{"compound": "SrMgPdAg", "space_group": "R3m", "system": "Pt substituting for Pd, 1 in 8", "method": "r²SCAN", "substitution energy [eV]": -0.5}
{"compound": "alpha-tungsten monoboride", "space_group": "I4₁/amd", "system": "(100) slab, 6.2 Å film", "method": "HSE06", "work function [eV]": 4.5}